Simulation summary

At the HSE06 on r2SCAN+rVV10 geometries level, Hf0.5Zr0.5O2:Sn (Pca2₁, Sn on 6.25% of cation sites) (Hf15Zr15Sn2O64 SQS (one configuration), (111) film strained biaxially by +2%, collective polarization reversal, o-t-o path) shows a computed Eg (at the transition state) of 5.55 eV.

At the r2SCAN ΔSCF on HSE06 geometries level, an O atom (bonded to 1 C at 1.43 Å and 1 Si at 1.62 Å with an angle of 137°; 2.6 Å from the defect's centre; 0.6 Å into the amorphous SiO2 from the interface at the C face (000-1) of 4H-SiC) at interstitial H (charge +1; 0.1 Å into the amorphous SiO2 from the interface at the C face (000-1) of 4H-SiC) in a stack of SiO2 (nitrided) on SiC (4H polytype, polar planes) (remark: atoms' shifts narrowly missed their lab check; one small model of the interface) shows a defect-induced shift in the O 1s binding energy of the same atom of 0.58 eV.

According to DFT-PBEsol, S on Pt's site in Pt [Fm-3m] (remark: this method missed its lab check) has a trace of the relaxation volume tensor of 2.0 Å3, a lowest (most negative or least positive) strain derivative of the formation energy among defect orientations, (111) biaxial tension of -36 meV/%, a largest (most positive or least negative) strain derivative of the formation energy among defect orientations, (111) biaxial tension of -25 meV/% and a ∂E_form/∂ε for [100] uniaxial loading with free lateral relaxation, tensile strain positive of -6 meV/%.

According to rev-vdW-DF2, an ordered monolayer of the thiol C18H38S (R-SH → RS* + ½ H2, R = octadecyl) on bare CoSi2(111), ending in a Si-Co-Si trilayer (remark: this kind of calculation missed its lab check) has a coverage Γ of lowest E per molecule (tested at 3.28, 4.1 and 5.47) of 3.28 molecules/nm².

According to r2SCAN on HSE06 geometries, a P substitutional on Si paired with a Si monovacancy in zircon (ZrSiO4) (charge 0, spin 1/2, about Cs symmetry, nucleus: Zr with 8 O at 2.11 to 2.26 Å, 2.15 Å from the atom with the most spin) (remark: the isotropic part lacks core polarization; in a test radical the isotropic part was over 25% off the all-electron value) has an axial hyperfine parameter b of ⁹¹Zr (defined by A∥ = a + 2b) of -0.51 MHz.

According to DFT (r2SCAN), an O atom (bonded to 3 Ga; 2.12 Å from the defect) at an O vacancy (charge +2; the missing O was bonded to 2 Ga and 2 Zn; nearest metals Ga at 2.2 Å, Ga at 2.4 Å, Zn at 2.5 Å, Zn at 2.8 Å and Ga at 3.4 Å) in Ga-Zn-O in the amorphous phase (Ga:Zn at. ratio 5:1) (remark: such values missed their lab check; a learned potential made the glass) has a ¹⁷O QCC (C_Q) of 5.92 MHz and an EFG tensor asymmetry of 0.51.

According to DFT (r2SCAN), an O atom (bonded to 2 In and 2 Zn; to 2 In and 3 Zn without the defect; 3.31 Å from the defect) at an O vacancy with one H 2.4 Å away (charge -1; as H on metal; the missing O was bonded to 2 In and 2 Zn; the metals nearest to the vacant site are In at 1.8 Å, Zn at 2.2 Å, In at 2.4 Å, Zn at 2.4 Å and Zn at 3.5 Å) in amorphous In-Zn oxide (In:Zn = 1:2) (remark: such values missed their lab check; a learned potential made the glass; it may ionize in a larger cell; metals trap two of the electrons, and in HSE06 such forms are almost never as stable as charge +1) has a ¹⁷O QCC (C_Q) of 3.00 MHz and an EFG tensor asymmetry of 0.38.

At the DFT-PBEsol level, the Nb_n cluster (n = 4) adsorbed on a 1T-phase HfS2 monolayer (not reacted with the substrate) (remark: the same calculation in r2SCAN+rVV10 missed its lab check; rests on an intact structure that is metastable against reacting with the surface; the flat form isn't level) shows an energy of the heaped or upright form relative to the flat-lying form of -0.59 eV.